First-principles data

When atomic Ni adsorbed on Ni/Si-terminated NiSi(111) precovered with 10.4 O per nm² (1.16 nm² cell) is calculated with rev-vdW-DF2 (remark: the surface itself rearranges; the layer rearranges into a lower form than its reference; an adsorbed atom has sunk below the surface; the layer has a lower arrangement that the search missed; the search may have missed a lower arrangement of the layer; may include a further rebuilding of the surface), the smallest bond length between Ni of the adsorbate and Si of the surface is 2.19 Å and the shortest bond between an Ni atom of the adsorbate and an Ni atom of the surface is 2.41 Å.